First-principles data

Calculations on a vacancy–F defect pair (v_{O}–F_{O}) in monoclinic hafnium(IV) oxide (on the O site with 4 Hf neighbours at a mean 2.20 Å and the O site with 3 Hf neighbours at a mean 2.08 Å, net spin 1 μB at charge +2 and 0 μB at charge +1, in a metastable form at charge +2) with r2SCAN + one-dimensional multiphonon theory with HSE06 coupling (remark: the pair isn't bound at some charges; from an extrapolated curve; other routes probably dominate; such values missed their lab check badly, and real capture can be far faster) yield an electron trapping cross-section at 300 K, direct multiphonon mechanism, trap charge +2 before capture of 2.7e-16 cm².

With transition-state theory on r2SCAN+rVV10, we obtain for the reaction SiH2Cl2(g) + H* → SiH2Cl* + HCl(g) (exchange with a surface group; the two bonds swap partners) at a surface Si atom at a step's edge on 4H-SiC(000-1) with bilayer steps and an adsorbed H layer (2.62 nm² cell) (remark: not checked against measurements; a higher saddle may lie on the way) a common logarithm of the barrier-crossing frequency per free site, in s⁻¹, from the gas at 1 Torr and 1100 °C of -5.2, a common logarithm of the barrier-crossing frequency per free site, in s⁻¹, from the gas at 1 Torr and 1350 °C of -3.9 and a common logarithm of the barrier-crossing frequency per free site, in s⁻¹, from the gas at 1 Torr and 1600 °C of -3.0.

Calculations on the aqueous cleavage of the Hf-O bond of Hf(OH)3-OAl(OH)2(H2O) (a cluster model of doped or mixed HfO2) by acid hydrolysis with H3O⁺ (3 further explicit waters, etchant at 1 mol/L, hydrolysis) with PBE0-D3(BJ)/SMD//B3LYP-D4 (remark: this method missed its lab check; includes the metal's uptake of water; the metal may hold too few waters; forms with a further bridge, which can be much lower, were left out) yield a Gibbs energy change ΔG for forming the prereaction complex from the separated reactants at 25 °C of -81.3 kJ mol⁻¹, a Gibbs energy of the activated complex for hafnium–oxygen bond rupture minus that of the isolated reactants at 25 °C of -32.4 kJ mol⁻¹ and a Gibbs free energy of the product complex relative to the separated reactants at 25 °C of -65.9 kJ mol⁻¹.

Calculations on a H–vacancy defect pair (H_{i}–v_{Mg}) in MgO (magnesium monoxide) (space group No. 225) (charge +1, spin 1, about Cs symmetry, nucleus: Mg with 6 O at 2.00 to 2.23 Å, 4.81 Å from the atom with the most spin) with PBEsol on HSE06 geometries (remark: HSE06, which gave the structure, may spread the hole too far; the isotropic part lacks core polarization) yield an isotropic hyperfine constant a(²⁵Mg) of 1.33 MHz and a magnesium-25 anisotropic HFCC b defined by A∥ = a_iso + 2b of -0.23 MHz.

Calculations on the reaction Mo(CO)6 → Mo(CO)5* + CO at a full inhibitor layer of CF3COOH (bound by CF3COOH + OH* → C2O2F3* + H2O; 3.4 per nm²), less one molecule per cell, on amorphous SiO2 with 4.1 OH/nm² (1.45 nm² cell) with ωB97M-V//r2SCAN+rVV10 (remark: not checked against measurements; one patch of a glass that a learned potential made; the slab has a lower form) yield a TS energy relative to separated reactants of 0.64 eV, an activation energy from the adsorbed state of 1.33 eV, a ΔE‡ shift of the TS level by the inhibitor (inhibited − uninhibited, best site on each) of 0.42 eV, an energy of the adsorbed products relative to the separated reactants of 0.19 eV and an energy of the separated products relative to the separated reactants of 0.40 eV.

Calculations on a Si dangling bond (backed by three Si, a centre of the Pb family) with added OH near the interface of SiO2/Si(001) (model 3) (0.9 Å into the Si from interface 1) with HSE (remark: one site in one model; the site was built around H, so may be tight; a lower structure may be missing; includes a wider rearrangement of the stack; not checked against measurements) yield an OH-radical binding energy (bound if >0), q = 0 before and after binding of 5.17 eV, a binding energy (positive if bound) relative to a free OH radical (Fermi level at the VBM of Si) of 5.17 eV, a binding energy (positive if bound) relative to a free OH radical (Fermi level at mid-gap of Si) of 5.17 eV and a binding energy (positive if bound) relative to a free OH radical (Fermi level at the CBM of Si) of 4.89 eV.

Calculations on thermal ALD of CuAl2 on Al-terminated θ-CuAl2(001) from [CuI]3, then AlI3, then H2 (doses: 10 Pa for 2 s then 100 Pa for 10 s then 100 Pa for 10 s, with 5 s purges) with a mean-field microkinetic model on r2SCAN+rVV10//rev-vdW-DF2 (worse than guessing on published processes) (remark: this model missed its lab check; growth from the precursor alone may be false; saturation is unsure, as dense layers rebuild the surface; unlimited, CVD-like growth from an endless supply of gas, off the film's composition) yield a net Al growth per cycle at 300 °C of 0.00 atoms/nm², a net Cu growth per cycle at 300 °C of 4.1 atoms/nm², a net Al growth per cycle at 400 °C of 0.030 atoms/nm² and a net Cu growth per cycle at 400 °C of 110 atoms/nm².

With HSE, we obtain for substitutional Mg (Mg_{Si}) in diamond cubic elemental silicon (space group No. 227) (charge 0, spin 1, about C3v symmetry, nucleus: Si with 4 Si at 2.34 to 2.36 Å, 5.78 Å from the atom with the most spin, mean of 3 alike) (remark: the isotropic part lacks core polarization) a ²⁹Si principal hyperfine coupling constant (smallest in magnitude) of -1.16 MHz, an intermediate-magnitude principal value of the ²⁹Si hyperfine tensor of -1.33 MHz and a ²⁹Si HF tensor principal value Aii (largest in magnitude) of -3.08 MHz.

Calculations on gaseous CoH(CO)4⁻ (doublet, rearranged, anion of: tetracarbonylhydridocobalt) with ωB97X-D3(BJ) yield a charge on the Co atom from Hirshfeld population analysis (HPA) of -0.12 e, a charge on the H atom from Hirshfeld population analysis (HPA) of -0.01 e, a Hirshfeld ρs(Co) of 0.78 and a Hirshfeld ρs(H) of 0.05.

Calculations on the reaction W(N(CH3)2)* → W* + N(CH3)2* on W(110) with harmonic transition-state theory on optB88-vdW//rev-vdW-DF2 (remark: the same calculation in rev-vdW-DF2 missed its lab check on barriers) yield a log10(k1/s⁻¹), forward step, T = 200 °C of 7.0, a log10(k1/s⁻¹), forward step, T = 300 °C of 8.1, a log10(k1/s⁻¹), forward step, T = 400 °C of 8.8 and a base-10 logarithm of the per-site reverse rate constant in s⁻¹ at 300 °C and unit coverages of 7.0.

Calculations on the reaction Si-O + NH3 → Si-NH2 + H-O of one molecule with one Si-O bond in non-crystalline Al2SiO5 (at one 1.57 Å bond picked for a low transition state, with the attacked Si bonded to 4 O, and the leaving O to 1 Si and 1 Al at an angle of 147° to the bond) with r2SCAN on r2SCAN+rVV10 geometries (remark: the same calculation in r2SCAN+rVV10 missed its lab check on reaction energies; a learned potential made the glass; other bonds change too; the search is unsure in glasses with a metal; the attacked bond doesn't fully break) yield a net reaction energy E_rxn (reference: molecule in vacuum and empty glass matrix, negative values favorable) of 0.40 eV.

Calculations on a Si atom (bonded to 2 O at 1.59 to 1.62 Å and 2 N at 1.73 Å; bonded to the added O; 3.5 Å into the amorphous Si2N2O from the interface) at a Si dangling bond (backed by two N and one O) with added OH (charge 0; 3.9 Å into the amorphous Si2N2O from the interface) in a stack of Si2N2O on Si(001) with HSE (remark: one small model of the interface) yield a Si IAO charge (ground state) of 1.65 e.

With B2GP-PLYP-D3(BJ)//ωB97X-D3(BJ), we obtain for the gas-phase ion-pair formation e⁻ + tfac → CH3C(O)CHCCF3⁺ (as loosely held pieces) + O⁻ + e⁻ (parent molecule: the neutral radical of the trifluoroacetylacetonato ligand) (remark: not checked against measurements) a thermochemical reaction threshold ΔE(0 K) of 11.33 eV.

Calculations on surface decomposition of SiFN(CH3)2* to SiN(CH3)2* + F* on the Si termination of NiSi2(111) with rev-vdW-DF2 (remark: not checked against measurements) yield a reaction energy at infinite separation of the adsorbed species of -0.15 eV.

With r²SCAN, we obtain for an In atom (bonded to 6 O; 3.79 Å from the defect) at interstitial H (charge +1; as a hydroxyl; nearest metals In at 2.4 Å, In at 2.6 Å, Ga at 2.9 Å, In at 3.0 Å and Ga at 3.1 Å) in amorphous InGaZnO4 (a-InGaZnO4) (remark: not checked against measurements; a learned potential made the glass; without the cell's charged background, about 0.2 eV higher per unit of positive charge; with the core hole its sign may differ) an In 1s XPS binding energy shift (initial-state approximation) referenced to the mean of all In sites in the defect-free film of 0.07 eV and an initial-state ΔBE(In 1s) vs. the same atom without the defect of 0.09 eV.

Calculations on gaseous Rh(allyl)2 (name: bis(allyl)rhodium) with ωB97M-V without VV10//ωB97X-D3(BJ) (remark: not checked against measurements) yield an α_iso (static, electronic) of 16.4 Å³.